Calculated properties

r²SCAN+rVV10 gives triclinic In4HfSn2O12 (space group P1) (remark: doubtful: it includes the strain energy of another functional's geometry) a formation energy referenced to the P1 phases of In4Sn3O12 and In4Hf3O12 of -6.749 meV per atom.